Simulation summary

According to DFT (r2SCAN), orthorhombic AuLa3N (Pnma) has a mean atomic volume of 25.7 Å³/atom.
At the DFT (r2SCAN) level, rhombohedral ReW3Zr2 (R-3m) shows a calculated band gap of 0.00 eV.